{"compound": "Rh1 Sc2 Si2", "space_group": "P4/mbm, no. 127", "method": "r2SCAN meta-GGA", "average interband ε₂ between 800 and 2500 nm": 20}
{"compound": "Sc6 Y1 Zr1", "space_group": "P-6m2, no. 187", "method": "r2SCAN meta-GGA", "site-resolved magnetic moment (Y) [μB]": 0.27, "site-resolved magnetic moment (Zr) [μB]": 0.59}
{"compound": "Br8 Pu1 Sr2 Tl1", "space_group": "P2/m, no. 10", "method": "r2SCAN+U", "distance between the nearest plutonium and bromine atoms [Å]": 2.86, "distance between the nearest strontium and bromine atoms [Å]": 3.00, "distance between the nearest thallium and bromine atoms [Å]": 3.20}
{"compound": "Ge1 Hg1 I6 Np1", "space_group": "P312, no. 149", "method": "r2SCAN+rVV10 shifted to the HSE06 gap", "calculated onset–gap separation (E_onset − E_gap) [eV]": 0.04, "absorption threshold for vertical transitions at α = 10 μm⁻¹ [eV]": 1.02, "α at 589 nm (direct transitions only) [per μm]": 2.7, "ideal solar cell efficiency η (thickness L = 0.5 μm, direct absorption) [%]": 19.5}
{"compound": "C16H12BrN3S", "space_group": "P-1", "method": "r2SCAN+rVV10", "C 2p orbital occupancy per atom": 2.7, "normalized first moment of the occupied C 2p projected density of states about the VBM [eV]": -5.79, "H 1s orbital occupancy per atom": 0.7, "normalized first moment of the occupied H 1s projected density of states about the VBM [eV]": -6.51, "N 2p orbital occupancy per atom": 3.3, "normalized first moment of the occupied N 2p projected density of states about the VBM [eV]": -5.13}
{"compound": "Ga1 La1 Ni1 Rh1 Sn1", "space_group": "P4/nmm, no. 129", "system": "Sn-119 Moessbauer spectrometry", "method": "r2SCAN meta-GGA", "isomer shift (IS) at the Sn site relative to CaSnO3 or SnO2 [mm/s]": 1.72, "Sn quadrupole splitting [mm/s]": 0.36, "V_zz(Sn) [×10²¹ V/m²]": -4.30, "tin electric field gradient (EFG) asymmetry parameter": 0.00}
{"compound": "Cu1 Ir1 Te4", "space_group": "C2/m, no. 12", "method": "r2SCAN+rVV10", "second-order elastic constant C11 [GPa]": 88.6, "second-order elastic constant C12 [GPa]": 51.8, "second-order elastic constant C13 [GPa]": 24.2, "second-order elastic constant C22 [GPa]": 113, "second-order elastic constant C23 [GPa]": 19.3, "second-order elastic constant C33 [GPa]": 109}
{"compound": "O12 Os3 Pa1 Rb2", "space_group": "C2, no. 5", "method": "HSE06 hybrid DFT", "size of the largest magnetic moment inside any osmium atomic sphere [μB]": 1.03, "size of the largest magnetic moment inside any oxygen atomic sphere [μB]": 0.14}
{"compound": "Nb4 Pt1 S8", "space_group": "P63/mmc, no. 194", "method": "r2SCAN meta-GGA", "electronic density of states N(E_F) with SO coupling [per eV per atom]": 0.43, "cohesive energy including spin-orbit coupling [eV atom⁻¹]": 5.29}
{"compound": "Cu1 Mo4 Nb5", "space_group": "P4/mmm, no. 123", "method": "r2SCAN meta-GGA", "mean Bader charge on niobium atoms [e]": 0.63, "mean Bader charge on molybdenum atoms [e]": -0.57, "mean Bader charge on copper atoms [e]": -0.86}
{"compound": "Cd1 F8 Hg2 Li1", "space_group": "P-1, no. 2", "method": "r2SCAN meta-GGA", "Hg-site μ_spin magnitude (incl. SOC) [μB]": 0.15, "total m_s (with SOC) [μB per formula unit]": 0.96}
{"compound": "RaRu2O6", "space_group": "P-31m", "method": "HSE06 hybrid DFT", "calculated minimum direct band gap [eV]": 2.26}
{"compound": "La4 Te3 Zn1", "space_group": "Cmmm, no. 65", "method": "r2SCAN+rVV10", "intraband plasma frequency [eV]": 2.06, "Fermi-surface rms average of v_F [×10⁵ m/s]": 3.39, "ρλ [×10⁻¹⁶ Ω m²]": 42.1, "minimum plasma frequency [eV]": 1.78, "largest intraband plasma frequency [eV]": 2.52, "best-axis ρλ [×10⁻¹⁶ Ω m²]": 31.3}
{"compound": "Ba6 Br3 N2 Rh1", "space_group": "C2/m, no. 12", "method": "r2SCAN+rVV10", "effective mass of electrons at an angle of 5° to [101] [m_e]": 0.85, "effective mass of electrons at an angle of 12° to [10−1] [m_e]": 2.7, "m_e*[010] [m_e]": 7.3}
{"compound": "LaYRh", "space_group": "P21/c", "method": "r2SCAN meta-GGA", "second-order elastic constant C46 [GPa]": 1.1}
{"compound": "Cr3 Mo1 Na3 O8", "space_group": "C2/m, no. 12", "method": "r2SCAN+U", "formation energy per atom [eV atom⁻¹]": -2.18}
{"compound": "HfZr2NbN4", "space_group": "P2/m", "method": "r2SCAN meta-GGA", "DOS at E_F [per eV per atom]": 0.37}
{"compound": "Sc2Cu2Ag", "space_group": "P4/mbm", "method": "r2SCAN meta-GGA", "Re ε_r at 633 nm wavelength": -5.7, "Im(ε) at 633 nm": 9.1}
{"compound": "Mn1 O6 Te1 Zn1", "space_group": "P-31c, no. 163", "method": "r2SCAN+U", "electron eff. mass (ab plane) [m_e]": 2.3, "electron mass parallel to the c-axis [m_e]": 3.7}
{"compound": "C8 F8", "space_group": "I41/a, no. 88", "method": "r2SCAN+rVV10", "density-of-states mass of conduction electrons [m_e]": 19, "electron effective density of states (Nc) at 300 K [cm⁻³]": 2e+21, "energy separation to the next conduction band [eV]": 0.00, "hole effective mass m_h* [m_e]": 9.5, "density of states effective mass of holes [m_e]": 9.9, "hole effective density of states (Nv) at 300 K [cm⁻³]": 7.8e+20}
{"compound": "Al3 Sb3 Ti10", "space_group": "P-62m, no. 189", "method": "r2SCAN meta-GGA", "Sb 5p orbital occupancy per atom": 3.7, "barycentre of the filled part of the Sb 5p band referenced to the Fermi energy [eV]": -4.00}
{"compound": "Ga1 Mn2 Mo1", "space_group": "P4/mmm, no. 123", "method": "r2SCAN meta-GGA", "interband ε_2 at 0.5 eV": 40, "interband ε_2 at 0.75 eV": 26, "interband ε_2 at 1 eV": 28, "interband ε_2 at 1.25 eV": 25, "interband ε_2 at 1.5 eV": 20, "interband ε_2 at 2 eV": 18}
{"compound": "Cr2O(PO4)", "space_group": "C2/c", "method": "r2SCAN+U", "B/G": 2.02, "P-wave velocity V_P [km s⁻¹]": 8.22, "shear-wave speed c_s [km s⁻¹]": 4.49, "mean sound velocity v_m [km s⁻¹]": 5.00, "θ_Debye [K]": 666, "theoretical minimum κ_L [W/(m K)]": 1.9}
{"compound": "CuAu8Sn2", "space_group": "Immm", "method": "r2SCAN meta-GGA", "spectral reflectance R(λ) at 450 nm [%]": 65, "spectral reflectance R(λ) at 550 nm [%]": 70, "spectral reflectance R(λ) at 633 nm [%]": 73, "spectral reflectance R(λ) at 650 nm [%]": 74}
{"compound": "LaAgSi", "space_group": "P63mc", "method": "r2SCAN meta-GGA", "La 5d partial density of states at the Fermi level per eV per La atom": 0.28, "La 4f partial density of states at the Fermi level per eV per La atom": 0.019, "Ag 4d partial density of states at the Fermi level per eV per Ag atom": 0.031, "Si 3p partial density of states at the Fermi level per eV per Si atom": 0.070}
{"compound": "Cu3SnP7", "space_group": "P21/m", "method": "r2SCAN meta-GGA", "mean Bader charge on copper atoms [e]": 0.21, "mean Bader charge on tin atoms [e]": 0.70, "mean Bader charge on phosphorus atoms [e]": -0.19}
{"compound": "O3 Rb2 Sn1", "space_group": "Cmcm, no. 63", "method": "r2SCAN shifted to the HSE06 gap", "absorption threshold for vertical transitions at α = 1 μm⁻¹ [eV]": 4.17, "calculated onset–gap separation (E_onset − E_gap) [eV]": 0.23, "absorption threshold for vertical transitions at α = 10 μm⁻¹ [eV]": 4.97, "α at 589 nm (direct transitions only) [per μm]": 0.00, "ideal solar cell efficiency η (thickness L = 0.5 μm, direct absorption) [%]": 0.0}
{"compound": "C1 O3 Sc4", "space_group": "Pm-3m, no. 221", "method": "HSE06 hybrid DFT", "calculated bandgap [eV]": 0.00}
{"compound": "N2H4·H2O", "space_group": "P3121, no. 152", "method": "r2SCAN+rVV10", "ΔE(VB1–VB2) [eV]": 0.11}
{"compound": "B4 Mn1 Mo2 W1", "space_group": "Amm2, no. 38", "method": "r2SCAN meta-GGA", "unscreened plasma energy of the conduction electrons [eV]": 4.70, "smallest eigenvalue of the unscreened plasma frequency tensor [eV]": 4.48, "plasmonic quality factor −ε_1/ε_2 at 633 nm": 0.00, "solar absorptivity of the opaque material [%]": 39, "T_lum (film thickness 10 nm) [%]": 18, "width of the hyperbolic frequency range [eV]": 0.00}
{"compound": "Li1 P2 Pd1 Sr1", "space_group": "I-4m2, no. 119", "method": "r2SCAN meta-GGA", "formation energy per atom [eV atom⁻¹]": -0.99}
{"compound": "Ag1 Au1 La1 Y1", "space_group": "F-43m, no. 216", "method": "r2SCAN meta-GGA", "intraband plasma frequency [eV]": 4.43, "Fermi-surface rms average of v_F [×10⁵ m/s]": 5.55, "ρλ [×10⁻¹⁶ Ω m²]": 14.5}